Within r2SCAN, Y2Au3Ga in Pmm2 is found to have a plasma frequency of 4.19 eV, a rms Fermi velocity of 5.52 ×10⁵ m/s, a resistivity times mean free path of 16.8 ×10⁻¹⁶ Ω m², a lowest plasma frequency of 3.59 eV, a highest plasma frequency of 4.80 eV and a resistivity times mean free path along best axis of 13.1 ×10⁻¹⁶ Ω m². Within r2SCAN, tetragonal intermetallic SrNiIn6 in No. 123 is found to have a plasma frequency of 5.05 eV, a rms Fermi velocity of 8.72 ×10⁵ m/s, a resistivity times mean free path of 18.0 ×10⁻¹⁶ Ω m², a lowest plasma frequency of 4.30 eV, a highest plasma frequency of 5.39 eV and a resistivity times mean free path along best axis of 15.9 ×10⁻¹⁶ Ω m².